Simulation summary

[RPBE-D3(0) on r2SCAN+rVV10 geometries] one N2 molecule on free-standing pristine graphene (remark: r2SCAN+rVV10 missed its lab check on the few such cases measured; bonds of the sheet break open; the gas bonds to the opening on its way, and may stay there; partly strain, at r2SCAN+rVV10's lattice constant): energy at the translocation transition state relative to the isolated gas species and membrane = 7.67 eV, penetration barrier relative to the physisorption minimum = 7.79 eV